With r²SCAN+rVV10, we obtain for a surface Ir atom (bonded to 9 Ir, and to 2 O of the adsorbate; 0.1 Å above the adsorbate-free surface's top heavy atom) beside the adsorbed product of the step O2 → O* + O* (O2 dissociates at its O-O bond) on bare Ir(111) slab (at a coverage of 0.98/nm²) (remark: the product may have lower forms) a d_min(Ir–Ir) of 2.71 Å, a max. Ir-Ir bond distance of 2.84 Å and an Ir(surface)-O(adsorbate) bond distance of 2.06 Å.